Computed values

Compound; Symmetry; System; Method; Remark; Mean radial displacement of the defect's first coordination shell (positive outward) [Å]
trigonal La3AgAl3Ge2; P31m; V_Ge⁰, 27-atom supercell; r2SCAN; doubtful: the result may have an error that comes from the set-up or the analysis; -0.023